TaV (Pm-3m) by LAK (remark: doubtful: it includes the strain energy of another functional's geometry) -> energy of mixing from V and Ta in the Im-3m structure 19.57 meV/atom